First-principles data

At the HSE06 level, trigonal Mg2CdP2 (space group P3m1) shows a calculated minimum direct band gap of 1.652 eV.

According to MS1, hexagonal Ca2PdAgP2 (space group P-6m2) (with the lattice vectors of Ca2PdCuP2) has an average DOS within approximately ±0.2 eV of the Fermi level of 0.153 states/eV per atom.